Relaxed structures from a DFT study of amorphous Ta48Ti12N40; melt-quenched

They can include metastable forms, forms that only their symmetry keeps from distorting, and reference structures, such as a clean host or a free molecule. Many lattices were held, and may come from another functional. Learned potentials proposed many of the starting structures, and made any amorphous part.

A cell of the glass (56 N, 67 Ta and 17 Ti atoms), relaxed in PBEsol with its volume free:
140
Lattice="12.2233 0 0 0 12.2233 0 0 0 12.2233" pbc="T T T"
Ti 5.565 11.667 0.144
N 6.967 10.103 0.177
Ta 5.412 3.35 0.394
Ti 8.328 11.691 0.387
N 8.794 1.806 0.598
N 2.741 5.996 0.568
N 6.544 7.398 0.617
N 11.547 7.754 0.593
Ta 8.573 4.03 0.697
Ta 0.37 1.186 0.82
Ta 0.585 9.576 0.831
Ti 11.67 4.059 1.14
Ta 0.87 6.562 1.324
Ta 7.928 8.725 1.348
Ta 3.325 1.244 1.629
Ta 3.323 10.325 1.727
N 2.253 8.376 1.801
Ta 10.689 11.296 1.945
N 6.916 11.894 1.906
N 4.133 3.103 1.99
Ta 7.357 1.645 2.076
N 1.203 4.428 2.096
Ta 3.282 4.901 2.212
Ta 6.766 6.046 2.155
Ti 10.16 2.025 2.322
N 10.033 4.196 2.41
Ta 10.263 6.315 2.379
N 4.753 6.348 2.545
N 11.669 0.755 2.664
N 8.391 7.116 2.719
N 12.081 10.005 2.739
Ta 1.093 11.714 3.114
N 12.126 6.971 3.219
N 7.482 9.516 3.163
N 4.707 9.834 3.194
N 3.191 11.976 3.194
Ta 5.333 11.966 3.208
Ta 0.782 2.42 3.289
Ti 3.909 7.981 3.336
Ta 8.159 3.904 3.367
Ti 1.113 8.609 3.476
Ta 8.376 11.319 3.525
Ti 5.279 2.915 3.68
N 6.495 4.869 3.925
Ti 0.956 5.34 3.859
N 2.862 5.479 4.175
Ti 8.764 8.388 4.229
Ta 10.821 4.008 4.515
Ti 4.863 5.741 4.549
Ta 11.082 9.971 4.523
N 1.034 0.868 4.697
Ta 6.085 9.585 4.673
Ta 3.174 10.377 4.707
N 5.233 1.247 4.762
N 5.444 7.638 4.904
N 2.511 8.351 4.9
N 0.718 3.71 4.976
Ta 3.159 0.932 5.053
Ta 11.19 6.881 5.175
N 8.915 4.27 5.278
Ta 2.82 3.81 5.411
N 9.086 10.198 5.359
Ta 6.864 0.247 5.594
N 4.883 3.937 5.663
N 9.103 7.031 5.688
Ti 9.149 2.259 5.78
Ta 6.937 4.2 5.906
Ta 0.754 11.426 6.016
Ta 0.569 1.992 6.323
N 7.172 2.19 6.283
Ta 7.136 7.275 6.306
N 10.962 3.059 6.408
Ta 3.991 8.08 6.367
Ta 0.979 8.562 6.423
N 2.886 11.498 6.424
Ta 9.952 11.835 6.379
N 0.501 6.554 6.626
Ta 5.058 2.147 6.793
Ta 9.891 8.725 6.776
Ti 9.396 5.383 6.944
Ti 0.15 4.539 6.969
Ta 4.847 10.83 6.957
N 11.703 0.43 7.115
N 2.447 4.805 7.133
Ta 7.665 10.179 7.304
Ta 4.575 5.225 7.368
N 9.352 1.241 7.619
N 0.567 10.135 7.734
N 9.69 10.583 7.951
Ta 3.029 0.447 8.109
Ta 2.105 6.508 8.186
N 4.061 7.176 8.176
Ta 7.723 2.267 8.25
Ti 10.747 2.49 8.362
Ta 2.648 3.157 8.379
Ta 11.443 6.781 8.375
N 0.525 3.148 8.547
N 10.553 4.835 8.533
Ta 7.084 5.597 8.487
Ta 5.794 8.366 8.569
N 6.055 10.456 8.692
Ta 0.394 11.903 8.86
Ta 6.043 0.341 9.176
Ta 8.656 7.792 9.151
Ta 1.759 9.293 9.206
Ta 11.082 9.59 9.189
Ta 9.236 12.195 9.339
N 2.374 11.228 9.468
Ta 5.643 3.649 9.675
N 0.827 5.888 9.661
N 11.192 0.939 9.822
Ta 4.288 10.544 9.918
Ta 8.892 4.049 9.962
Ta 4.403 6.526 10.083
Ta 11.749 4.421 10.225
N 8.376 6.065 10.209
N 10.521 7.777 10.181
Ta 7.438 10.151 10.308
Ta 0.981 1.973 10.385
N 2.816 3.206 10.386
N 9.592 10.533 10.637
N 7.406 12.149 10.777
Ta 3.966 1.57 10.918
Ta 0.303 7.496 10.884
Ta 2.333 5.122 10.994
Ti 7.435 1.814 11.239
N 1.532 9.183 11.218
N 7.146 3.815 11.331
N 4.837 4.856 11.306
Ta 11.329 11.605 11.395
Ta 10.379 2.053 11.454
Ta 6.744 5.888 11.486
Ti 9.91 6.273 11.537
Ta 2.13 11.441 11.531
N 10.33 4.194 11.692
Ti 5.591 8.743 11.777
Ta 10.172 9.055 11.943
N 3.974 10.158 11.97
N 2.182 1.308 12.081
Ta 2.964 7.966 12.092

A cell of the glass (56 N, 67 Ta and 17 Ti atoms), relaxed in PBEsol with its volume free:
140
Lattice="12.252 0 0 0 12.252 0 0 0 12.252" pbc="T T T"
N 11.351 9.29 0.125
N 6.73 11.935 0.193
N 6.448 6.382 0.301
Ta 11.485 7.189 0.306
Ta 11.746 4.122 0.39
Ta 1.516 1.98 0.644
N 7.953 3.405 0.615
Ta 11.571 11.31 0.652
N 5.295 8.857 0.864
Ta 1.161 9.074 0.897
N 3.53 1.594 1.031
Ti 3.132 11.83 0.959
Ta 2.004 6.064 1.075
Ta 5.606 1.182 1.178
Ta 8.401 12.064 1.252
Ta 10.647 1.507 1.507
Ta 6.579 4.667 1.502
N 2.691 7.872 1.597
Ti 9.616 9.233 1.566
Ta 3.832 3.616 1.739
N 0.075 5.582 1.672
N 0.039 2.67 1.895
N 10.359 7.407 1.931
N 7.819 8.354 1.935
Ti 6.064 7.528 2.138
Ta 3.809 9.391 2.411
N 11.813 0.074 2.487
Ta 8.466 2.779 2.547
N 7.095 1.136 2.589
N 8.616 10.762 2.804
Ta 1.235 11.137 2.844
N 3.403 11.335 2.906
Ta 1.025 4.047 3.033
Ta 8.771 6.871 3.045
Ta 3.281 1.131 3.141
N 6.811 5.991 3.142
N 9.338 4.725 3.207
N 2.899 4.925 3.272
Ti 11.661 6.514 3.295
N 5.526 9.171 3.506
Ta 10.58 11.027 3.557
Ta 0.495 1.433 3.768
Ta 4.868 5.363 3.805
Ti 7.462 9.435 3.881
N 0.749 7.658 3.974
Ta 8.177 0.227 4.119
Ta 5.948 2.432 4.065
N 0.13 10.158 4.231
N 9.49 1.815 4.286
Ta 10.548 3.559 4.381
Ta 7.751 4.878 4.568
N 0.058 4.961 4.621
N 10.248 6.984 4.652
Ta 3.235 3.278 4.777
Ta 2.05 6.192 4.795
Ta 1.891 9.123 4.805
Ti 3.957 11.106 4.826
Ta 4.765 7.904 4.932
N 4.388 1.044 4.951
Ta 11.412 8.613 5.312
N 7.281 11.082 5.31
N 6.686 8.047 5.671
N 0.361 1.138 5.829
Ti 10.409 0.801 5.895
Ta 8.316 2.625 5.902
Ta 8.674 7.503 5.87
Ti 0.196 11.247 5.944
Ti 0.701 3.325 6.002
N 2.955 7.667 6.009
Ta 2.462 0.842 6.111
Ta 6.104 0.438 6.184
Ta 11.301 5.929 6.188
Ta 9.334 10.367 6.207
N 2.329 10.868 6.164
N 6.241 2.471 6.341
Ta 5.711 4.396 6.437
N 7.385 5.699 6.407
N 2.707 2.836 6.721
Ta 6.522 9.784 6.727
N 4.906 11.082 6.703
N 11.258 9.796 7.032
Ta 3.764 9.322 7.097
Ta 3.031 4.845 7.189
Ti 1.414 7.669 7.377
Ta 6.19 7.041 7.519
N 9.34 11.917 7.456
Ti 10.595 3.488 7.574
Ti 12.204 1.111 7.825
N 8.569 3.304 7.882
Ta 8.728 5.393 7.922
N 4.838 5.508 7.972
N 0.269 3.037 8.149
N 10.823 5.616 8.143
N 6.858 0.394 8.26
Ta 10.974 8.03 8.277
Ta 1.843 11.16 8.264
Ti 6.724 2.468 8.398
Ta 9.154 1.345 8.523
Ta 0.613 5.017 8.486
N 2.241 6.337 8.569
Ta 10.95 11.144 8.572
Ta 4.699 12.065 8.64
Ta 2.214 2.222 8.674
N 0.775 8.707 8.849
Ta 7.96 10.851 8.797
N 3.723 10.2 8.963
Ta 4.604 3.812 9.395
Ta 4.079 6.614 9.543
Ti 8.267 7.639 9.477
N 2.844 0.297 9.587
N 6.149 7.285 9.639
Ta 5.594 9.275 9.612
N 5.294 1.829 9.831
N 8.676 5.525 10.094
Ta 11.815 2.737 10.223
Ta 10.778 5.785 10.211
N 8.063 2.011 10.344
Ta 1.292 7.175 10.315
N 7.689 9.396 10.368
Ta 6.802 0.404 10.508
N 10.12 7.747 10.47
Ta 0.258 9.729 10.532
Ta 0.835 0.27 10.635
Ti 6.782 5.694 10.645
N 11.173 11.346 10.735
N 1.65 2.211 10.794
Ta 3.025 10.692 10.768
Ta 8.968 3.684 11.031
Ta 1.881 4.269 11.049
Ta 9.664 9.655 10.978
Ta 9.968 0.732 11.062
Ti 3.685 1.525 11.101
N 2.046 8.945 11.241
N 2.813 6.211 11.36
Ta 6.319 2.946 11.478
N 10.479 2.58 11.946
Ta 4.568 5.251 11.988
Ta 3.718 8.081 12.002
Ti 7.088 8.336 12.15
Ta 5.26 10.624 12.227

A cell of the glass (56 N, 67 Ta and 17 Ti atoms), relaxed in PBEsol with its volume free:
140
Lattice="12.1709 0 0 0 12.1709 0 0 0 12.1709" pbc="T T T"
Ta 11.991 3.003 0.202
Ta 9.946 5.153 0.329
Ta 6.615 5.256 0.271
N 2.521 5.761 0.348
N 11.753 9.472 0.357
Ta 5.841 9.297 0.493
N 6.901 1.508 0.59
N 9.068 11.561 0.606
N 6.258 7.303 0.734
N 1.658 2.573 0.756
N 8.206 4.013 1.044
Ta 11.28 7.579 1.145
Ta 8.265 7.659 1.076
N 11.071 1.369 1.244
N 12.048 5.392 1.154
Ta 3.482 2.177 1.484
N 1.075 11.755 1.559
Ta 4.1 4.992 1.743
N 4.396 10.637 1.696
Ta 5.633 0.172 1.836
Ta 8.447 0.835 1.949
Ta 6.382 3.036 1.906
Ta 1.609 6.571 1.934
Ti 9.794 2.899 2.023
N 9.703 6.49 2.036
Ta 8.047 10.293 2.037
Ti 3.352 8.822 2.088
Ta 0.67 9.786 2.115
Ta 0.277 1.413 2.729
Ta 8.278 5.19 2.814
Ta 5.85 7.046 2.842
Ta 2.855 11.725 2.814
N 4.41 3.293 2.9
Ti 11.898 4.631 3.026
N 2.387 1.575 3.226
N 11.543 8.623 3.21
Ta 5.621 9.977 3.349
N 9.138 11.633 3.318
N 11.081 2.739 3.712
N 1.529 5.479 3.668
N 1.977 9.992 3.702
N 4.367 8.31 3.826
Ta 2.306 3.553 3.889
Ta 4.514 1.439 4.022
Ta 10.346 7.105 3.996
N 11.702 0.004 4.087
Ta 10.527 10.333 4.201
Ta 7.343 2.466 4.343
Ta 9.947 1.11 4.387
Ta 5.282 4.326 4.419
Ta 3.362 6.543 4.383
Ta 8.112 8.608 4.48
Ta 7.352 11.665 4.508
Ta 9.828 3.94 4.861
N 11.276 5.398 4.946
Ta 0.833 8.654 4.861
N 3.23 11.974 4.972
N 5.526 6.244 5.061
Ta 3.509 9.873 5.098
Ti 0.997 11.423 5.228
Ta 7.656 6.017 5.33
N 6.085 1.064 5.407
N 8.858 10.304 5.509
N 1.234 3.092 5.559
Ti 5.622 8.174 5.567
Ta 0.92 6.053 5.685
N 5.576 10.355 5.679
N 8.944 2.322 5.779
N 9.238 7.438 5.87
N 11.761 9.997 5.896
Ta 2.957 3.91 6.504
Ta 4.542 0.073 6.586
N 3.007 5.913 6.675
Ti 10.265 5.935 6.697
Ti 10.118 9.164 6.745
Ta 7.691 1.04 6.818
Ta 5.449 2.727 6.797
N 0.982 7.831 6.847
N 3.531 1.905 6.938
Ti 1.571 1.481 7.043
Ta 7.37 10.396 6.973
Ti 0.02 3.744 7.102
Ti 8.126 3.861 7.127
Ta 2.997 7.909 7.081
Ta 5.296 5.636 7.151
N 10.178 3.989 7.263
N 5.334 7.733 7.442
N 1.226 11.773 7.375
N 7.394 5.692 7.481
Ta 8.011 7.654 7.693
Ti 0.755 9.804 7.672
Ta 4.73 9.787 7.906
N 12.005 1.999 8.005
N 1.83 3.587 8.243
Ta 12.053 6.928 8.411
N 2.694 9.541 8.362
N 8.777 9.902 8.359
Ta 9.983 2.167 8.491
N 9.893 6.696 8.518
N 11.388 8.818 8.545
Ta 2.485 5.534 8.914
Ta 3.421 2.187 9.04
Ta 2.632 11.463 9.127
Ti 0.087 0.399 9.167
Ta 6.845 2.337 9.157
Ta 8.334 12.051 9.201
N 10.31 0.286 9.341
N 8.557 3.586 9.271
Ta 10.249 4.778 9.404
Ta 5.322 7.409 9.417
Ta 10.477 10.369 9.438
Ta 5.526 11.917 9.358
Ti 7.414 5.346 9.569
Ti 0.503 3.179 9.702
N 7.55 7.438 9.7
Ta 4.842 4.437 9.833
N 0.539 10.617 9.777
N 1.486 7.16 9.941
Ta 7.32 9.49 9.984
Ta 2.979 8.614 10.23
N 3.862 0.568 10.411
Ta 9.539 7.275 10.532
Ta 0.085 8.659 10.638
N 5.756 6.005 10.777
N 6.475 3.587 10.86
N 0.058 1.282 11.033
N 11.333 4.327 11
N 5.787 10.573 10.989
Ta 2.098 1.248 11.337
Ta 0.518 5.868 11.342
Ta 5.16 1.947 11.481
Ta 2.742 3.984 11.535
Ta 10.238 0.699 11.594
Ti 8.23 2.769 11.577
Ta 7.258 11.918 11.707
Ti 3.993 11.134 11.829
Ta 0.368 11.27 11.788
Ta 9.707 9.827 11.917
Ti 4.347 6.844 11.979
N 3.771 8.859 12.125
